## CrF6 (R-3, rhombohedral), +1.5% biaxial strain in the (11-20) plane, other dimensions held
mBEEF results
calculated band gap: 1.9 eV